Simulation summary

crystal & space group & theory & atomisation energy per atom within the random phase approximation (RPA) [eV atom⁻¹] \\
\hline
CHfZr & F$\bar{4}$3m & the RPA on formation and cohesion (on r²SCAN's orbitals) & 7.20 \\
hexagonal iron monostannide & - & the RPA on formation and cohesion (on r²SCAN's orbitals) & 3.80 \\